{"compound": "unsupported (101) nanosheet comprising 16 cationic layers of orthorhombic Pca21-HfO2", "system": "polar axis [001], no adsorbates, faces labeled by the initial (as-cut) polarization direction", "method": "LDA on r²SCAN+rVV10 geometries", "remark": "not checked against measurements", "energy of the parent bulk crystal relative to the bulk monoclinic (P21/c) phase [meV per cation]": 48.6}